Simulation summary

LDA run on Si3Ge2Sn (space group I-4m2, no. 119) finished: G_VRH = 52.86 GPa, polycrystalline Young's modulus (Hill) = 129.4 GPa, elastic tensor component C11 = 157.7 GPa, elastic tensor component C12 = 26.16 GPa, elastic tensor component C13 = 50.99 GPa
rVV10 run on BiSn2Sb3Te8 (space group R3m, no. 160) finished: G_VRH = 21.65 GPa, polycrystalline Young's modulus (Hill) = 54.07 GPa, elastic tensor component C11 = 71.16 GPa, elastic tensor component C12 = 18.57 GPa, elastic tensor component C13 = 25.20 GPa
Stillinger-Weber (force field) run on ordered CdTe0.375Se0.5S0.125 (space group Cm, no. 8) finished: G_VRH = 26.65 GPa, polycrystalline Young's modulus (Hill) = 67.80 GPa, maximum phonon frequency at Γ (simulation cell) = 331.3 cm^-1, Cd2SeS–Cd2TeSe mixing energy (Pmc21 endmembers as reference) = 12.18 meV/atom, polycrystalline Poisson's ratio ν (Hill average) = 0.272, v_L (polycrystal) = 3.857 km/s
MACE-MPA-0 (machine-learned potential) run on Mg5LaBaSi3 (space group Imm2, no. 44) finished: G_VRH = 31.99 GPa, polycrystalline Young's modulus (Hill) = 78.42 GPa, maximum phonon frequency at Γ (simulation cell) = 342.6 cm^-1, La2Mg5Si3–Ba2Mg5Si3 mixing energy (P4mm endmembers as reference) = 15.92 meV/atom, polycrystalline Poisson's ratio ν (Hill average) = 0.226, v_L (polycrystal) = 5.225 km/s
PET-MAD-S 1.6+D3(BJ) (machine-learned potential) run on ordered Cd0.8Hg0.2S0.8Se0.2 (space group Cm, no. 8) finished: G_VRH = 13.58 GPa, polycrystalline Young's modulus (Hill) = 37.83 GPa, polycrystalline Poisson's ratio ν (Hill average) = 0.393, v_L (polycrystal) = 3.736 km/s, transverse sound velocity v_t of the polycrystalline aggregate = 1.567 km/s, Debye temperature derived from elastic moduli = 178.7 K
SevenNet-l3i5 (machine-learned potential) run on NiRh2Mg (space group I-4m2, no. 119) finished: G_VRH = 46.34 GPa, polycrystalline Young's modulus (Hill) = 128.4 GPa, elastic tensor component C11 = 208.7 GPa, elastic tensor component C12 = 171.9 GPa, elastic tensor component C13 = 171.9 GPa, elastic tensor component C33 = 242.5 GPa
Stillinger-Weber (force field) run on Cd5ZnSe3S3 (space group Pm, no. 6) finished: G_VRH = 36.09 GPa, polycrystalline Young's modulus (Hill) = 90.24 GPa, maximum phonon frequency at Γ (simulation cell) = 408.8 cm^-1, polycrystalline Poisson's ratio ν (Hill average) = 0.250, v_L (polycrystal) = 4.548 km/s, transverse sound velocity v_t of the polycrystalline aggregate = 2.625 km/s
PET-OMat-S (machine-learned potential) run on Cu2NiMn (space group I-4m2, no. 119) finished: G_VRH = 61.00 GPa, polycrystalline Young's modulus (Hill) = 159.4 GPa, elastic tensor component C11 = 182.1 GPa, elastic tensor component C12 = 117.7 GPa, elastic tensor component C13 = 114.7 GPa, elastic tensor component C33 = 181.6 GPa
Stillinger-Weber (force field) run on ordered Cd0.6Zn0.4Se (space group Cm, no. 8) finished: G_VRH = 30.49 GPa, polycrystalline Young's modulus (Hill) = 78.02 GPa, polycrystalline Poisson's ratio ν (Hill average) = 0.280, v_L (polycrystal) = 4.220 km/s, transverse sound velocity v_t of the polycrystalline aggregate = 2.334 km/s, Debye temperature derived from elastic moduli = 262.7 K
PET-OMat-S (machine-learned potential) run on MoMn2Si (space group C2/m) finished: G_VRH = 115.5 GPa, polycrystalline Young's modulus (Hill) = 301.3 GPa, polycrystalline Poisson's ratio ν (Hill average) = 0.304, v_L (polycrystal) = 7.152 km/s, transverse sound velocity v_t of the polycrystalline aggregate = 3.796 km/s, Debye temperature derived from elastic moduli = 550.0 K
PET-MAD-S 1.6 (machine-learned potential) run on PbSiGe16C2 (space group Pm, no. 6) finished: G_VRH = 39.07 GPa, polycrystalline Young's modulus (Hill) = 98.70 GPa, maximum phonon frequency at Γ (simulation cell) = 630.6 cm^-1, SiGe8C–PbGe8C mixing energy (R3m endmembers as reference) = 2.264 meV/atom, polycrystalline Poisson's ratio ν (Hill average) = 0.263, v_L (polycrystal) = 4.684 km/s
GGA-PBEsol run on CdHg2Zn2Te5 (space group R3m) finished: G_VRH = 16.63 GPa, polycrystalline Young's modulus (Hill) = 44.33 GPa, elastic tensor component C11 = 68.66 GPa, elastic tensor component C12 = 32.08 GPa, elastic tensor component C13 = 29.42 GPa, elastic tensor component C33 = 78.33 GPa
SevenNet-l3i5 (machine-learned potential) run on ordered Cd0.8Hg0.2Se0.2Te0.8 (space group I-4, no. 82) finished: G_VRH = 12.28 GPa, polycrystalline Young's modulus (Hill) = 33.04 GPa, elastic tensor component C11 = 48.87 GPa, elastic tensor component C12 = 27.04 GPa, elastic tensor component C13 = 31.05 GPa, elastic tensor component C33 = 45.32 GPa
GGA-PBEsol run on EuBa3H4Cl4 (space group I4mm, no. 107) finished: G_VRH = 20.20 GPa, polycrystalline Young's modulus (Hill) = 51.57 GPa, maximum phonon frequency at Γ (simulation cell) = 911.3 cm^-1, maximum site-projected spin moment = 6.750 Bohr magnetons, EuHCl–BaHCl mixing energy (P4/nmm endmembers as reference) = 16.64 meV/atom, polycrystalline Poisson's ratio ν (Hill average) = 0.277
SevenNet-0 (machine-learned potential) run on Al3Ni2CoZr3 (space group P-62m, no. 189) finished: G_VRH = 12.58 GPa, polycrystalline Young's modulus (Hill) = 36.45 GPa, elastic tensor component C11 = 144.4 GPa, elastic tensor component C12 = 122.0 GPa, elastic tensor component C13 = 115.2 GPa, elastic tensor component C33 = 113.4 GPa
EAM (force field) run on Ni2Co (space group P-3m1, no. 164) finished: G_VRH = 77.54 GPa, polycrystalline Young's modulus (Hill) = 203.3 GPa, elastic tensor component C11 = 310.6 GPa, elastic tensor component C12 = 126.6 GPa, elastic tensor component C13 = 101.7 GPa, elastic tensor component C33 = 332.2 GPa